First-principles data

TiCoGe [P31m] by revTPSS -> electronic DOS in a window of about ±0.4 eV centered on the Fermi energy 0.722 states/eV per atom, spin polarization near the Fermi level 8.22 %, largest single-site spin moment (m_max) 0.288 Bohr magnetons
ZnAl2 [Immm] by DFT (PBEsol) -> electronic DOS in a window of about ±0.4 eV centered on the Fermi energy 0.348 states/eV per atom